Relaxed structures from a DFT study of the aqueous cleavage of the Zr-O bond of Zr(OH)3-OZr(OH)3 (a cluster model of ZrO2) by HF; 3 further explicit waters

They can include metastable forms and fragments. Learned potentials proposed many of the starting structures.

An intermediate (1 F, 13 H, 10 O and 2 Zr atoms, singlet), relaxed in B3LYP-D4 in a continuum of water:
26
pbc="F F F"
O 2.506 -0.34 2.434
Zr 0.606 -0.055 1.795
O 1.621 1.43 0.266
O 0.857 1.869 3.186
O 0.433 -1.333 0.275
Zr -0.103 -1.281 -1.62
O 0.834 0.526 -2.048
O -0.926 -0.863 -3.806
O -1.539 -2.706 -1.721
F 1.369 -2.406 -2.394
O -1.067 1.067 1.253
O -1.829 0.137 -1.028
O -0.271 -1.134 3.269
H 3.229 0.273 2.62
H 1.355 1.16 -0.674
H 0.05 2.306 3.502
H 0.532 1.193 -2.68
H -0.902 0.031 -4.183
H -1.778 -1.246 -4.072
H -2.329 -2.787 -2.27
H -1.604 0.566 -0.129
H -1.159 2.024 1.357
H 1.43 1.772 3.964
H -2.686 -0.301 -0.914
H -1.218 -1.318 3.333
H 2.59 1.416 0.284

An intermediate (1 F, 13 H, 10 O and 2 Zr atoms, singlet), relaxed in B3LYP-D4 in a continuum of water:
26
pbc="F F F"
O 1.105 -3.334 -0.222
Zr -0.45 -2.152 0.225
O -0.561 -2.64 2.166
O -2.015 -3.242 -0.444
O 0.852 -0.418 0.43
Zr 0.946 1.687 -0.202
O 0.64 0.983 -2.095
O 1.197 2.172 2.094
O 1.261 3.608 -0.694
F 2.923 1.396 0.105
O -0.47 -1.359 -1.945
O -1.039 1.905 0.337
O -1.982 -0.487 0.529
H 1.768 -3.314 -0.925
H -1.238 -2.443 2.827
H 2.058 2.498 2.401
H -0.072 -0.441 -2.093
H 0.528 2.722 2.533
H 1.722 -0.721 0.736
H 2.043 4.164 -0.808
H -1.31 -1.386 -2.427
H 0.501 1.548 -2.869
H -2.567 -3.113 -1.227
H -1.352 2.447 1.074
H -1.675 0.481 0.458
H -2.813 -0.561 0.037

The reactants' complex (1 F, 13 H, 10 O and 2 Zr atoms, singlet), relaxed in B3LYP-D4 in a continuum of water:
26
pbc="F F F"
O 2.726 -0.508 -0.115
Zr 1.039 -1.627 -0.533
O 1.871 -3.021 -1.721
O 1.758 1.858 0.264
O 0.09 -0.006 -1.083
Zr -0.434 1.745 -0.233
O -0.797 3.162 1.156
O -0.362 2.98 -1.801
O -0.575 0.41 1.743
F -3.021 -1.239 -0.479
O -0.985 -2.606 -0.922
O -2.524 1.127 -0.46
O 0.631 -1.996 1.44
H 3.582 -0.825 0.204
H 1.833 -3.072 -2.686
H 2.259 0.974 0.182
H -0.829 3.232 2.118
H -0.191 2.756 -2.727
H -0.357 0.852 2.576
H -0.143 -0.488 1.771
H -1.834 -2.07 -0.728
H -1.147 -3.524 -0.657
H 2.05 2.297 1.077
H -3.23 1.607 0
H -2.763 0.095 -0.46
H 1.353 -2.114 2.074
